At the LAK on r²SCAN geometries level, an O atom (neighbours Zn at 1.95 Å (which has 3 O), Ga at 1.97 Å (5 O), Zn at 2.02 Å (5 O), In at 2.26 Å (4 O); H at 2.12 Å; 2.12 Å from the defect) at an O vacancy with one H 3.9 Å away (charge 0; as H on metal; the missing O was bonded to 1 In, 2 Ga and 1 Zn; the metals nearest to the vacant site are In at 2.0 Å, Zn at 2.3 Å, Zn at 2.4 Å, In at 2.6 Å and Zn at 3.5 Å) in amorphous InGaZnO4 of low density (5.24 g/cm³) (remark: not checked against measurements; a learned potential made the glass; it may ionize in a larger cell; this form is never the stable one in HSE06) shows a ¹⁷O isotropic hfcc of -81.0 MHz, a ¹⁷O hyperfine coupling Axx (smallest-magnitude principal value) of -71.0 MHz, a principal ¹⁷O HFCC (middle in magnitude) of -71.0 MHz and a ¹⁷O hyperfine tensor eigenvalue of greatest magnitude of -100 MHz.